Calculated properties

Y3ScO6 (space group R-3, #148), (10-10) biaxial strain, ε = +2.25%
functional: DFT-PBEsol
mean atomic volume: 14.2 Å^3/atom